crystal & symmetry & system & theory & remark & substitution energy E$_{sub}$ [eV] \\
\hline
FeMn$_2$Sn$_3$ & #65 & aluminum on the tin site (Al$_{Sn}$) (site 1 of 2), 1/18 substitution & r2SCAN & - & 0.1 \\
MnCo2Ge & Fm-3m & Mg substituting for Ge, 1 in 8 & PBEsol & - & 1.2 \\
AlCd$_2$In$_3$O$_8$ & #166 & lead on the indium site (Pb$_{In}$), 1/6 substitution & PET-OMat-S (machine-learned potential) & - & 2.3 \\
Ga$_4$In$_4$PSb$_7$ & #6 & germanium on the gallium site (Ge$_{Ga}$) (site 1 of 4), 1/8 substitution & PBEsol & doubtful & 0.9 \\
HgP$_2$Sr$_2$ & #36 & tellurium on the phosphorus site (Te$_{P}$) (8-fold site), 1/12 substitution & r²SCAN+SOC & doubtful: it includes the strain energy of another functional's geometry & -0.2 \\
GaIr$_2$Zn$_2$ & #127 & indium on the zinc site (In$_{Zn}$), 1/12 substitution & PET-OMAD-S (machine-learned potential) & - & 0.1 \\
Ge$_4$Ir & #152 & beryllium on the iridium site (Be$_{Ir}$), 1/6 substitution & r²SCAN+SOC & doubtful: it includes the strain energy of another functional's geometry & 3.2 \\
LaNbPO & P4/nmm & S substituting for O, 1 in 8 & SevenNet-l3i5 (machine-learned potential) & - & 2.8 \\
AlBaCuSi$_2$ & #119 & tin on the silicon site (Sn$_{Si}$), 1/10 substitution & optB88-vdW & - & 0.1 \\
Ba$_2$NiO$_6$Os & #225 & yttrium on the barium site (Y$_{Ba}$), 1/8 substitution & r2SCAN & - & -1.3 \\
Cu2HgSnTe4 & I-42m & Bi substituting for Sn, 1 in 4 & PBEsol & - & 0.8 \\
Ga$_5$LaPd & #123 & strontium on the lanthanum site (Sr$_{La}$), 1/4 substitution & r2SCAN & - & 1.1 \\
As$_2$Cs$_2$Ge & #72 & tellurium on the arsenic site (Te$_{As}$), 1/12 substitution & HSE06 & - & -0.1 \\
In$_2$SSe$_3$Zn & #1 & iodine on the selenium site (I$_{Se}$) (site 2 of 3), 1/15 substitution & HSE06 & doubtful: it includes the strain energy of another functional's geometry & 1.7 \\
As$_4$GeSnZn$_2$ & #82 & indium on the tin site (In$_{Sn}$), 1/5 substitution & HSE06 & doubtful & 0.5 \\
Ba$_3$O$_9$Sc$_2$Zr & #164 & titanium on the scandium site (Ti$_{Sc}$), 1/4 substitution & PBEsol & - & -2.0 \\
PdRu$_3$Sc$_4$ & #123 & platinum on the palladium site (Pt$_{Pd}$), 1/4 substitution & HSE06 & - & -0.8 \\
Ag$_2$PdY$_3$ & #123 & gold on the palladium site (Au$_{Pd}$), 1/4 substitution & PBEsol & - & -0.1 \\
Ag4SiO4 & P42/n & Sb substituting for Si, 1 in 4 & PBEsol & - & 5.4 \\
GaNiPd & #129 & germanium on the gallium site (Ge$_{Ga}$), 1/8 substitution & BEEF-vdW & - & -0.1 \\
BiBr$_4$Te$_2$ & #2 & selenium on the tellurium site (Se$_{Te}$) (site 2 of 2), 1/8 substitution & r²SCAN+D3(BJ) & - & 0.0 \\
Li$_2$SSe$_3$Ta$_2$ & #156 & chlorine on the selenium site (Cl$_{Se}$) (site 3 of 3), 1/12 substitution & HSE06 & - & 1.8 \\
Ge$_2$NiPtTi$_2$ & #115 & silicon on the germanium site (Si$_{Ge}$), 1/8 substitution & r²SCAN+SOC & doubtful: it includes the strain energy of another functional's geometry & -0.2 \\
Ge$_7$S$_2$Te$_5$ & #8 & bismuth on the tellurium site (Bi$_{Te}$) (site 3 of 5), 1/15 substitution & r2SCAN & - & 1.0 \\